Computed values

With r²SCAN, we obtain for KClF6 (space group R-3m) (+0.8% biaxial strain in the (11-20) plane) an E_strain of -0.185 meV per atom and an average in-plane stress (tensile positive) of 0.336 GPa.
With GGA-PBEsol, we obtain for Zr5NiZn4 (space group P4/mmm) (+1.6% biaxial strain in the (001) plane, other dimensions held) an E_strain of 6.586 meV per atom and an average in-plane stress (tensile positive) of 3.834 GPa.
Calculations on CaCo5 (space group P6/mmm) (+3.6% shear strain between [11-20] and [1-100]) with SevenNet-l3i5 (machine-learned potential) yield an E_strain of 1.540 meV per atom and a stress in shear of 1.024 GPa.
With PET-MAD-S 1.6 (machine-learned potential), we obtain for MgRuCuZn (space group Pmmm) (+2.4% biaxial strain in the (001) plane) an E_strain of 10.41 meV per atom and an average in-plane stress (tensile positive) of 4.801 GPa.
With PET-OMat-S (machine-learned potential), we obtain for BaCuTiH6 (space group F-43m) (-1% uniaxial strain along [111]) an E_strain of 0.299 meV per atom and a stress along the uniaxial loading direction (positive for tension) of -0.706 GPa.
With PET-OMat-S (machine-learned potential), we obtain for rhombohedral Bi (space group R-3m) (+1.5% uniaxial strain along [11-20]) an E_strain of 1.131 meV per atom and a stress along the uniaxial loading direction (positive for tension) of 0.663 GPa.
Calculations on Cd3Hg2Zn3S8 (space group P3m1) (-1.5% uniaxial strain along [0001]) with Stillinger-Weber (force field) yield an E_strain of 1.685 meV per atom and a stress along the uniaxial loading direction (positive for tension) of -1.576 GPa.
With r²SCAN, we obtain for Sr2HgAsSb (space group Cmc21) (+1% biaxial strain in the (001) plane, other dimensions held) an E_strain of 1.846 meV per atom and an average in-plane stress (tensile positive) of 0.995 GPa.
With r²SCAN, we obtain for Ta2Au3 (space group I4/mmm) (+2% uniaxial strain along [100], other dimensions held) (remark: doubtful) an E_strain of 6.550 meV per atom.
With rVV10, we obtain for NbSnPtTe6 (space group R3) (+1% biaxial strain in the (0001) plane) an E_strain of 1.334 meV per atom and an average in-plane stress (tensile positive) of 0.707 GPa.
Calculations on MgZn4SSe4 (space group R3m) (-1.5% biaxial strain in the (10-10) plane) with MACE-MPA-0 (machine-learned potential) yield an E_strain of 3.399 meV per atom and an average in-plane stress (tensile positive) of -1.544 GPa.
Calculations on Ta8Ru (space group I4/mmm) (+1.5% biaxial strain in the (100) plane) with PET-OMAD-S (machine-learned potential) yield an E_strain of 5.565 meV per atom and an average in-plane stress (tensile positive) of 3.451 GPa.